Within r²SCAN+rVV10, BaI₆Sr₂ [C2/m, monoclinic] is found to have a mean atoms-in-molecules (AIM) basin volume for Ba of 29.5 Å³, a mean atoms-in-molecules (AIM) basin volume for Sr of 20.8 Å³ and a mean atoms-in-molecules (AIM) basin volume for I of 57.1 Å³.
Within r²SCAN+rVV10, LiAt·H₂O [Pmma, orthorhombic] is found to have a formation enthalpy of -1.15 eV per atom.
Ta3Be2 [P4/mbm] was studied in DFT (r2SCAN), where its calculated band gap Eg equals 0.00 eV. When Ta3Be2 (P4/mbm) is measured, the band gap is 0 eV (tetragonal, a metal, no gap).
Au₅Sc₄Ti [P4/mmm, tetragonal] was studied in DFT (r2SCAN), where its Ti–Au nearest-neighbor distance equals 2.86 Å and its Sc–Au nearest-neighbor distance equals 2.90 Å.
Within DFT (r2SCAN), Sr2Pd2Pt2P3 [I-4m2] is found to have a Pt–P nearest-neighbor distance of 2.35 Å, a Pd–P nearest-neighbor distance of 2.52 Å and a Sr–P nearest-neighbor distance of 3.14 Å.
SrCuAlTe3 [P21/m] was studied in r²SCAN+rVV10, where its valence-band separation Ev1 − Ev2 equals 0.56 eV.
Recoil-free γ-ray resonance absorption by iridium-193 in CoIrO₆Sr [P312, trigonal] was studied in DFT (r2SCAN), where its Ir IS vs. Ir metal equals 1.25 mm/s.
Within DFT (r2SCAN), Cs₄O₅Pa [P1̄, triclinic] is found to have an occupation n_2p per O atom of 4.9 and an O 2p-band center vs. VBM (occupied states) of -1.37 eV.
Within DFT (r2SCAN), BIr₂Rh₄Zr₂ [I4/mmm, tetragonal] is found to have a calculated Eg^SOC of 0.00 eV.
BaCuZn₂ [Cmcm, orthorhombic] was studied in DFT (r2SCAN), where its B0 equals 46 GPa.
C₆H₆N₂O₄ [Pc, monoclinic] was studied in r²SCAN+rVV10, where its average electron effective mass equals 13.00 m₀.
MgZrNi [Cmcm] was studied in DFT (r2SCAN), where its 44 component of the elastic stiffness tensor in Voigt notation equals 74.9 GPa, its 55 component of the elastic stiffness tensor in Voigt notation equals 67.4 GPa and its 66 component of the elastic stiffness tensor in Voigt notation equals 20.3 GPa.